DFT results

| formula | space group | system | functional | remark | result |
|---|---|---|---|---|---|
| In2B2N3P | P3m1 | on the lattice of Ga2B2N3P | PBE+D3(BJ) | - | mean nearest-neighbor separation 1.969 Å; mean radius of the first coordination shell around the indium site 2.490 Å |
| HfSnTe₄ | - | two-dimensional structure | DFT-PBEsol | - | mean nearest-neighbor separation 2.874 Å; thickness between the outermost atoms 3.535 Å; cell parameter a 3.903 Å; b lattice parameter 7.115 Å; average Te-site bond length (3 nearest neighbors) 2.909 Å |
| FeCoTe₂ | Imm2 | biaxially strained by +2.4% in the (001) plane, cell otherwise fixed | DFT-PBEsol | - | mean nearest-neighbor separation 2.551 Å; shortest Te–neighbor distance in the first coordination shell 2.573 Å; maximum first-shell bond length around tellurium 2.695 Å |
| hafnium disulfide (HfS₂) | - | two-dimensional structure | DFT-PBEsol | - | mean nearest-neighbor separation 2.527 Å; thickness between the outermost atoms 2.889 Å; cell parameter a 3.591 Å; average Hf-site bond length (6 nearest neighbors) 2.527 Å |
| TaTiSi₂ | P2₁/m | lattice fixed to that of HfTiSi₂ | DFT-PBE | - | mean nearest-neighbor separation 2.541 Å; average Ta-site bond length (7 nearest neighbors) 2.712 Å |
| PbGe2Se3 | P-3m1 | on the lattice of PbSn2Se3 | DFT-PBE | - | mean nearest-neighbor separation 3.021 Å; average Ge-site bond length (6 nearest neighbors) 2.990 Å |
| orthorhombic tridymite (silica) | C222₁ | biaxially strained by +2% in the (001) plane, cell otherwise fixed | DFT-PBE | - | mean nearest-neighbor separation 1.621 Å; shortest Si–neighbor distance in the first coordination shell 1.615 Å; maximum first-shell bond length around silicon 1.626 Å |
| SnZrSe₂Te₂ | - | two-dimensional structure, strained +2.4% along both in-plane axes | DFT-PBE | - | mean nearest-neighbor separation 2.808 Å; thickness between the outermost atoms 3.675 Å; shortest Te–neighbor distance in the first coordination shell 2.931 Å; maximum first-shell bond length around tellurium 3.052 Å |
| eskolaite (chromia) | - | shear strain of +1.2% between the [112̄0] and [11̄00] directions | DFT (LDA) | - | mean nearest-neighbor separation 1.905 Å; shortest Cr–neighbor distance in the first coordination shell 1.904 Å; maximum first-shell bond length around chromium 1.977 Å |
| HfZrVRe₃ | P6₃mc | biaxially strained by +3% in the (0001) plane, cell otherwise fixed | DFT-PBE | - | mean nearest-neighbor separation 2.789 Å; shortest Zr–neighbor distance in the first coordination shell 3.063 Å; maximum first-shell bond length around zirconium 3.317 Å |
| β-NaFeO2-type magnesium silicon nitride | - | shear strain of +6.75% between the [010] and [001] directions | DFT (LDA) | - | mean nearest-neighbor separation 1.813 Å; shortest N–neighbor distance in the first coordination shell 1.713 Å; maximum first-shell bond length around nitrogen 1.762 Å |
| CdZnTe2 | R3m | on the lattice of MnZnTe2 | DFT (LDA) | - | mean nearest-neighbor separation 2.583 Å; average Cd-site bond length (4 nearest neighbors) 2.685 Å |
| niobium carbide (NbC) | Fm3̄m | lattice fixed to that of HfC | DFT-PBE | - | mean nearest-neighbor separation 2.329 Å; average Nb-site bond length (6 nearest neighbors) 2.329 Å |
| CoFe | P-6m2 | +6.75% shear strain between [0001] and [11-20] | DFT-PBE | not the ground state | mean nearest-neighbor separation 2.498 Å; shortest Fe–neighbor distance in the first coordination shell 2.498 Å; maximum first-shell bond length around iron 2.636 Å |
| Hf5S6Se4 | Cm | -3% biaxial strain in the (001) plane, other dimensions held | PBE+D3(BJ) | - | mean nearest-neighbor separation 2.544 Å; shortest Hf–neighbor distance in the first coordination shell 2.506 Å; maximum first-shell bond length around hafnium 2.648 Å |
| NiO | Pmn21 | on the lattice of SnO | rVV10 | - | mean nearest-neighbor separation 1.813 Å; average Ni-site bond length (3 nearest neighbors) 1.828 Å |
| cinnabar-type mercury selenide | - | biaxially strained by +4.5% in the (101̄0) plane, cell otherwise fixed | DFT-PBEsol | - | mean nearest-neighbor separation 2.528 Å; shortest Hg–neighbor distance in the first coordination shell 2.526 Å; maximum first-shell bond length around mercury 2.532 Å |
| indium monoselenide (InSe) | - | two-dimensional structure | DFT-r2SCAN | - | mean nearest-neighbor separation 2.652 Å; thickness between the outermost atoms 5.327 Å; cell parameter a 4.036 Å; average In-site bond length (4 nearest neighbors) 2.688 Å |
| GeSi₅C₆ | P3m1 | lattice fixed to that of SnSi₅C₆ | DFT-PBEsol | - | mean nearest-neighbor separation 1.932 Å; average Ge-site bond length (4 nearest neighbors) 1.979 Å |
| ordered PdSe₀.₇₅S₁.₂₅ | R3 | biaxially strained by +3% in the (101̄0) plane, cell otherwise fixed | DFT-r2SCAN | - | mean nearest-neighbor separation 2.298 Å; shortest S–neighbor distance in the first coordination shell 2.030 Å; maximum first-shell bond length around sulfur 2.622 Å |
| zinc-blende InP | F-43m | +2.4% uniaxial strain along [001], other dimensions held | DFT-PBEsol | - | mean nearest-neighbor separation 2.567 Å; shortest P–neighbor distance in the first coordination shell 2.567 Å; maximum first-shell bond length around phosphorus 2.567 Å |
| Y₃TaO₇ | Cmmm | lattice fixed to that of La₃TaO₇ | DFT-PBE | - | mean nearest-neighbor separation 2.178 Å; mean radius of the first coordination shell around the yttrium site 2.498 Å |
| NbZrSn₂O₈ | P4̄m2 | lattice fixed to that of NbZrTi₂O₈ | DFT-PBEsol | - | mean nearest-neighbor separation 2.043 Å; average Sn-site bond length (4 nearest neighbors) 2.059 Å |
| PbO2 | P42/mnm | on the lattice of MnO2 | DFT-PBEsol | - | mean nearest-neighbor separation 1.834 Å; average Pb-site bond length (6 nearest neighbors) 1.875 Å |
| CSi₇ | R3 | biaxially strained by +1.6% in the (0001) plane, cell otherwise fixed | DFT-PBEsol | - | mean nearest-neighbor separation 2.098 Å; shortest C–neighbor distance in the first coordination shell 1.909 Å; maximum first-shell bond length around carbon 2.004 Å |
| ordered W₀.₅Mo₀.₅Se₂ | - | two-dimensional structure, ΔL/L0 = +2.25% along the in-plane direction orthogonal to a shortest lattice vector, other dimensions clamped | DFT-PBE | - | mean nearest-neighbor separation 2.547 Å; thickness between the outermost atoms 3.323 Å; shortest W–neighbor distance in the first coordination shell 2.549 Å; maximum first-shell bond length around tungsten 2.557 Å |
| MoReSe₄ | Cm | uniaxially strained by -3.6% along [100], zero transverse strain | rev-vdW-DF2 | - | mean nearest-neighbor separation 2.517 Å; shortest Re–neighbor distance in the first coordination shell 2.496 Å; maximum first-shell bond length around rhenium 2.543 Å |
| BaCaHf₂O₆ | P4/mmm | lattice fixed to that of SrCaHf₂O₆ | DFT-PBE | - | mean nearest-neighbor separation 2.234 Å; average Ba-site bond length (12 nearest neighbors) 2.940 Å |
| TaW₆ | C2/m | biaxially strained by -3.6% in the (001) plane, cell otherwise fixed | DFT-r2SCAN | - | mean nearest-neighbor separation 2.666 Å; shortest W–neighbor distance in the first coordination shell 2.657 Å; maximum first-shell bond length around tungsten 2.731 Å |
| Li₂PbGa | P4/mmm | lattice fixed to that of Li₂PbSn | DFT-PBE | - | mean nearest-neighbor separation 3.039 Å; average Ga-site bond length (8 nearest neighbors) 3.039 Å |
| As2Se3 | - | sheet | DFT-PBEsol | - | mean nearest-neighbor separation 2.401 Å; thickness between the outermost atoms 2.940 Å; cell parameter a 4.139 Å; b lattice parameter 12.02 Å; average Se-site bond length (2 nearest neighbors) 2.438 Å |
| W4Se7S | Cm | +2.25% shear strain between [001] and [010] | PBE+D3(BJ) | - | mean nearest-neighbor separation 2.497 Å; shortest Se–neighbor distance in the first coordination shell 2.525 Å; maximum first-shell bond length around selenium 2.548 Å |